DD-PBE0 on HSE06 geometries run on BN [F-43m], Mg on B's site next to Mg on B's site, charge 0, spin 1, about C2v symmetry (remark: probably depends on the cell's size) finished: sum of B atomic spin populations = -0.04 electrons, sum of Mg atomic spin populations = 0.05 electrons, sum of N atomic spin populations = 1.99 electrons
r2SCAN on HSE06 geometries run on B1 MgO, B–Ga complex (BMg–GaMg), q = +1, S = 1/2, approximate Cs symmetry (remark: this charge is never the stable one) finished: sum of B atomic spin populations = 0.65 electrons, sum of Ga atomic spin populations = 0.00 electrons, sum of Mg atomic spin populations = 0.06 electrons, sum of O atomic spin populations = 0.29 electrons